At the MACE-MPA-0 (machine-learned potential) level, As substituting for Si (site 2 of 5) in GeSi5 (space group P-6m2) (1 in 40) shows a ΔE$_{sub}$ of 0.0 eV. At the r2SCAN+SOC level, the $\mathrm{Mg_{Au}}$ defect in CuPd$_{6}$AuSn$_{4}$ (space group P-3m1, trigonal) (1 in 4) (remark: doubtful: it includes the strain energy of another functional's geometry) shows a ΔE$_{sub}$ of -1.1 eV. According to SevenNet-0 (machine-learned potential), the $\mathrm{Ga_{Sn}}$ defect in BeSnPAs (space group I2$_{1}$2$_{1}$2$_{1}$, orthorhombic) (1 in 8) has a ΔE$_{sub}$ of -0.3 eV. According to r2SCAN+SOC, the $\mathrm{Ba_{Rb}}$ defect in Rb$_{2}$Cu$_{2}$ZrS$_{4}$ (space group P-1, triclinic) (1 in 6) has a ΔE$_{sub}$ of -1.0 eV. At the DFT-r2SCAN level, the $\mathrm{Au_{Co}}$ defect in CoPd$_{2}$Al$_{3}$ (space group P4/mmm, tetragonal) (1 in 4) shows a ΔE$_{sub}$ of 0.5 eV. According to DFT-HSE06, the $\mathrm{W_{Mo}}$ defect (next to 2 Mo, 6 Si and 4 Ta) in TiMo$_{2}$TaSi$_{4}$ (space group Pmm2, orthorhombic) (1 in 8) (remark: doubtful: it includes the strain energy of another functional's geometry) has a ΔE$_{sub}$ of 0.4 eV. At the PET-MAD-S 1.6 (machine-learned potential) level, the $\mathrm{F_{C}}$ defect (6-fold site) in Nb$_{2}$VCN$_{2}$ (space group P3m1, trigonal) (1 in 8) shows a ΔE$_{sub}$ of -1.1 eV. At the HSE06+D3(BJ) level, Lu substituting for Hf in HfZr3STe7 (space group P3m1) (1 in 4) shows a ΔE$_{sub}$ of -0.6 eV. According to r2SCAN+SOC, the $\mathrm{P_{C}}$ defect (site 2 of 3) in Ta$_{4}$TiC$_{5}$ (space group R-3m, rhombohedral) (1 in 20) (remark: doubtful: it includes the strain energy of another functional's geometry) has a ΔE$_{sub}$ of 2.1 eV. According to DFT-HSE06, the $\mathrm{Ge_{Si}}$ defect in Ba$_{2}$SiSe$_{4}$ (space group P2$_{1}$/m, monoclinic) (1 in 4) has a ΔE$_{sub}$ of 0.8 eV. According to DFT-r2SCAN, the $\mathrm{P_{N}}$ defect (site 2 of 3) in Hf$_{3}$Zr$_{4}$N$_{7}$ (space group R3, rhombohedral) (1 in 14) (remark: doubtful) has a ΔE$_{sub}$ of 3.2 eV. At the rVV10 level, Br substituting for Se (site 5 of 5) in ZrPt3Se5Te3 (space group P3m1) (1 in 15) shows a ΔE$_{sub}$ of -0.4 eV.